[ωB97X-D3(BJ)] the gas-phase ligand exchange IrCl(CO)3 + SiH(CH3)3 → IrH(CO)3 + SiCl(CH3)3: Ir-H distance (new bond in the first product) = 1.65 Å, Ir-H Mayer bond order (new bond in the first product) = 0.78, Hirshfeld charge on the Ir in the first product = -0.10 e, Si-Cl distance (new bond in the second product) = 2.08 Å, Si-Cl Mayer bond order (new bond in the second product) = 1.09, Hirshfeld charge on the Si in the second product = 0.39 e